β-Si3N4(0001) covered with OH (6.0 nm⁻²) and NH (6.0 nm⁻²), band of the N-H stretch of hydrogen-bonded NH bonded to two Si (9 modes per cell), cell area 1.5 nm² by PBEsol (remark: not checked against measurements) => infrared intensity (per cell, field normal to the surface) 22 km/mol
otherwise H-covered Si(001)-2×1, band of the twist of SiH2 bonded to two Si (one mode per cell) at the reacting site before the step Cl* + H* → HCl(g) (with one atom from each of two neighbouring top atoms that aren't dimerised (SiH-Cl and SiH-H); each site atom also has an outer H), 2.4 nm² cell by rev-vdW-DF2 (remark: not checked against measurements) => infrared intensity (per cell, field normal to the surface) 0.0 km/mol